According to DFT-HSE06, Si hopping along Si⁰-Si³⁺-O at a Si(110)/SiO2 interface, model D (entry 1: Si-Si 2.29 Å, Si-O-Si 115°) at -0.1% strain has a formation energy referenced to the atom in crystalline Si of 4.77 eV, a reaction energy of the hop of -0.200 eV and an activation energy for migration of 0.61 eV.